We ran PBEsol ΔSCF on r2SCAN+rVV10 geometries on an N atom (bonded to 2 C, and to Si of the surface) of intact adsorbed imidazole on dried a-SiO₂ with strained, exposed Si atoms and 1.4 free OH groups per nm² (adsorbed at an areal density of 0.69/nm²) (remark: its lab check passed, but had no case like this; one small patch, and a learned potential made the glass; the surface is metastable, as it has a lower form) and found that its N 1s binding energy (referenced to the vacuum level of the adsorbate-free surface, calibrated to one measured line) is 407.07 eV.
When a surface N atom (bonded to 2 Si, and to Al of the adsorbate; 1.4 Å below the adsorbate-free surface's top heavy atom) beside the adsorbed product of the step N-AlEt2* + NH3 → N-AlEt(NH2)* + C2H6 (earlier: AlEt3 monomer binds at N-H and loses Et as C2H6) on β-Si3N4(0001) with 6.0 NH2 and 6.0 NH per nm² (coverage 0.67 per nm²) is calculated with HSE06 ΔSCF on r2SCAN+rVV10 geometries (remark: its lab check passed, but had no case like this; the product may have lower forms), the N 1s binding energy (referenced to the vacuum level of the adsorbate-free surface, calibrated to one measured line) is 399.97 eV and the N 1s relative binding energy (substrate line set to zero) is -0.47 eV.